Simulation summary

Task: estimate the rev-vdW-DF2 result for dissociation of adsorbed SiF2I into adsorbed SiF2 and an adsorbed I atom on Si-terminated IrSi(011) (axes b < a < c).
Answer: Si-I distance in the transition state (breaking bond) 2.85 Å, magnitude of the transition state's imaginary frequency (rigid slab) 22 cm-1, net Bader charge on the adsorbate in the transition state 0.16 e and zero-point correction to the forward barrier -0.01 eV

Task: estimate the rev-vdW-DF2 result for *SiICH3 → *SiCH3 + *I on C54-TiSi2(111) (Si-terminated).
Answer: Si-I distance in the transition state (breaking bond) 3.34 Å, magnitude of the transition state's imaginary frequency (rigid slab) 47 cm-1, net Bader charge on the adsorbate in the transition state -0.39 e and zero-point correction to the forward barrier -0.02 eV

Task: estimate the rev-vdW-DF2 result for the elementary step SiBrI* + * → SiBr* + I* on Mo3Si(110) with Si termination.
Answer: Si-I distance in the transition state (breaking bond) 3.00 Å, magnitude of the transition state's imaginary frequency (rigid slab) 112 cm-1, net Bader charge on the adsorbate in the transition state -0.39 e and zero-point correction to the forward barrier -0.01 eV

Task: estimate the rev-vdW-DF2 result for the elementary step SiI3* + * → SiI2* + I* on CoSi2(111) with Si termination.
Answer: Si-I distance in the transition state (breaking bond) 2.71 Å, magnitude of the transition state's imaginary frequency (rigid slab) 21 cm-1, net Bader charge on the adsorbate in the transition state -0.08 e and zero-point correction to the forward barrier -0.01 eV

Task: estimate the rev-vdW-DF2 result for the elementary step SiIN(CH3)2* + * → SiN(CH3)2* + I* on TaSi2(10-12) with Si termination.
Answer: Si-I distance in the transition state (breaking bond) 2.87 Å, magnitude of the transition state's imaginary frequency (rigid slab) 48 cm-1, net Bader charge on the adsorbate in the transition state -0.44 e and zero-point correction to the forward barrier -0.03 eV

Task: estimate the rev-vdW-DF2 result for the MoSi2(110) surface step SiClI2(a) → SiClI(a) + I(a) (tetragonal phase, Mo/Si-terminated) (remark: further bonds break past the saddle).
Answer: Si-I distance in the transition state (breaking bond) 3.75 Å, magnitude of the transition state's imaginary frequency (rigid slab) 29 cm-1, net Bader charge on the adsorbate in the transition state -0.55 e and zero-point correction to the forward barrier 0.00 eV

Q: What does rev-vdW-DF2 give for the bond scission of adsorbed SiHI3 that gives SiHI2* and I* on copper (111) (remark: it probably has a faster way to split; a reactant or product has no intact minimum)?
A: The Si-I distance in the transition state (breaking bond) is 2.72 Å, the magnitude of the transition state's imaginary frequency (rigid slab) is 104 cm-1, the net Bader charge on the adsorbate in the transition state is -0.14 e and the zero-point correction to the forward barrier is -0.03 eV.

Task: estimate the rev-vdW-DF2 result for the reaction cyclo[CH(SiI2)CHCHCHCH]* → cyclo[CH(SiI)CHCHCHCH]* + I* on Si-terminated NiSi2(111).
Answer: Si-I distance in the transition state (breaking bond) 3.34 Å, magnitude of the transition state's imaginary frequency (rigid slab) 107 cm-1, net Bader charge on the adsorbate in the transition state -1.52 e and zero-point correction to the forward barrier -0.02 eV

Q: What does rev-vdW-DF2 give for decomposition of surface-bound SiHI2 to SiHI* and I* on Ru/Si-terminated CsCl-type RuSi (110)?
A: The Si-I distance in the transition state (breaking bond) is 3.58 Å, the magnitude of the transition state's imaginary frequency (rigid slab) is 37 cm-1, the net Bader charge on the adsorbate in the transition state is 0.06 e and the zero-point correction to the forward barrier is -0.02 eV.

Task: estimate the rev-vdW-DF2 result for the reaction SiF2I* → SiF2* + I* on Si-terminated NbSi2(10-12).
Answer: Si-I distance in the transition state (breaking bond) 3.67 Å, magnitude of the transition state's imaginary frequency (rigid slab) 17 cm-1, net Bader charge on the adsorbate in the transition state -0.52 e and zero-point correction to the forward barrier -0.01 eV

Q: What does rev-vdW-DF2 give for dissociation of adsorbed SiClI2 into adsorbed SiClI and an adsorbed I atom on Si-terminated PtSi(011) (axes b < a < c) (remark: further bonds break past the saddle)?
A: The Si-I distance in the transition state (breaking bond) is 3.22 Å, the magnitude of the transition state's imaginary frequency (rigid slab) is 85 cm-1, the net Bader charge on the adsorbate in the transition state is -0.69 e and the zero-point correction to the forward barrier is -0.01 eV.

Task: estimate the rev-vdW-DF2 result for the reaction SiI2CH2CHCH2* → SiICH2CHCH2* + I* on Ni/Si-terminated NiSi(111).
Answer: Si-I distance in the transition state (breaking bond) 3.15 Å, magnitude of the transition state's imaginary frequency (rigid slab) 81 cm-1, net Bader charge on the adsorbate in the transition state -1.22 e and zero-point correction to the forward barrier -0.02 eV

Q: What does rev-vdW-DF2 give for the reaction SiI3CH3* → SiI2CH3* + I* on Si-terminated ZrSi2(021) (axes c < a < b)?
A: The Si-I distance in the transition state (breaking bond) is 2.67 Å, the magnitude of the transition state's imaginary frequency (rigid slab) is 31 cm-1, the net Bader charge on the adsorbate in the transition state is -0.20 e and the zero-point correction to the forward barrier is -0.02 eV.

Q: What does rev-vdW-DF2 give for SiH2I2* dissociation to SiH2I* + I* on Si-terminated RhSi(011), a MnP-type structure indexed with b < a < c (remark: it probably has a faster way to split)?
A: The Si-I distance in the transition state (breaking bond) is 2.59 Å, the magnitude of the transition state's imaginary frequency (rigid slab) is 167 cm-1, the net Bader charge on the adsorbate in the transition state is 0.07 e and the zero-point correction to the forward barrier is -0.01 eV.

Task: estimate the rev-vdW-DF2 result for the surface reaction SiClI3(a) → SiClI2(a) + I(a) on the Si termination of TiSi(210) (unit cell axes b < c < a) (remark: it probably has a faster way to split).
Answer: Si-I distance in the transition state (breaking bond) 2.99 Å, magnitude of the transition state's imaginary frequency (rigid slab) 33 cm-1, net Bader charge on the adsorbate in the transition state -0.96 e and zero-point correction to the forward barrier 0.00 eV

Task: estimate the rev-vdW-DF2 result for the reaction SiCl2I2* → SiCl2I* + I* on Si-terminated tetragonal WSi2(112).
Answer: Si-I distance in the transition state (breaking bond) 3.89 Å, magnitude of the transition state's imaginary frequency (rigid slab) 25 cm-1, net Bader charge on the adsorbate in the transition state -0.82 e and zero-point correction to the forward barrier 0.01 eV

Q: What does rev-vdW-DF2 give for the reaction SiFI3* → SiFI2* + I* on Co/Si-terminated CoSi(100) (remark: the barrier may be too low, as DFT didn't follow the whole path)?
A: The Si-I distance in the transition state (breaking bond) is 3.92 Å, the magnitude of the transition state's imaginary frequency (rigid slab) is 18 cm-1, the net Bader charge on the adsorbate in the transition state is -0.47 e and the zero-point correction to the forward barrier is 0.00 eV.